DFT results

We ran PBEsol on Ga4P3N in No. 8 (remark: doubtful: it relaxed to a cell whose proportions differ from the given one's by over 8%) and found that its electronic density of states near the Fermi level (within about 0.4 eV) is 0.068 states/eV per atom and its enthalpy of mixing ΔH_mix from the R-3m end members GaP and GaN is 38.81 meV per atom. We ran PET-OMat-S (machine-learned potential) on the (11-20) surface of Y3Si2I in P-3m1 (8.3 Å film) and found that its surface energy is 1.0 J/m^2. We ran PET-MAD-S 1.6+D3(BJ) (machine-learned potential) on WSSe in No. 164 and found that its volume per atom is 19 Å^3/atom. We ran MS2 on the (100) face of NaAlGe in No. 129 (d_slab = 12.4 Å) and found that its work function φ is 3.3 eV. We ran PBE on Ge substituting for Si in Mo5B2Si in Fmmm (1 in 4) (remark: doubtful: it includes the strain energy of another functional's geometry) and found that its substitution energy is 0.9 eV. We ran PBE on the (11-20) face of In2AlP3 in No. 156 (d_slab = 4.1 Å) and found that its avg. NN distance r_NN is 2.413 angstrom, its film thickness t from the outermost nuclear positions is 2.681 angstrom and its minimum nearest-neighbour distance is 2.310 angstrom. When the (010) face of SnSiO4 in No. 65 (d_slab = 13.0 Å) is calculated with HSE06@PBE, the calculated minimum direct band gap is 3.184 eV. When S-site P in LiScS2 in No. 166 (on 1 of 26 sublattice sites) is calculated with PBEsol, the substitution energy is 3.2 eV. When Pd-site Au (next to 2 Pd, 2 Pt and 6 Si) in PtPd2NiSi4 in No. 6 (doped with 25% gold) is calculated with PW91, the electronic density of states near the Fermi level (within about 0.4 eV) is 0.296 states/eV per atom. We ran PBE on the (11-20) face of InAlSb2 in No. 160 (d_slab = 4.5 Å) and found that its electron affinity (EA) is 3.8 eV. We ran PBEsol on Bi substituting for Ge in GeSi4 in C2/m (1 in 6) and found that its length of lattice vector a is 6.759 angstrom, its length of lattice vector b is 3.895 angstrom, its c-axis length is 16.03 angstrom, its ⟨d⟩ from the doped site to its 4 NNs is 2.644 angstrom and its ΔV/V (per-atom volumes) is 1.913 %. We ran r2SCAN+D3(BJ) on a two-dimensional (2D) nanosheet of Al2SeS in No. 156 (thickness 1 layer) (remark: doubtful: it includes the strain energy of another functional's geometry) and found that its E_f is -0.9 eV atom⁻¹.